Calculated properties

GGA-PBEsol run on ordered Al0.75Ga0.25As (space group #215), neutral interstitial Ga (Ga_{i}), 32-atom cell finished: computed gap between filled and empty levels = 0.000 eV